First-principles data

Q: What does HSEsol give for CaCu2Zn3 (P6/mmm)?
A: The DOS within ~0.4 eV of E_F is 0.366 states/eV per atom.

Task: estimate the LDA result for Ga2GeBi (I-42d).
Answer: DOS within ~0.4 eV of E_F 0.481 states/eV per atom

Q: What does HSE06 give for Pb substituting for Ta in Ta2WMo2Si3 (C2/c) (1 in 8) (remark: doubtful: the cell isn't fully relaxed)?
A: The DOS within ~0.4 eV of E_F is 0.382 states/eV per atom.

Q: What does PBEsol give for a neutral Rh-on-Sb antisite (site 3 of 3) in La2Rh3AuSb4 (P-4m2) (30-atom cell)?
A: The DOS within ~0.4 eV of E_F is 0.594 states/eV per atom.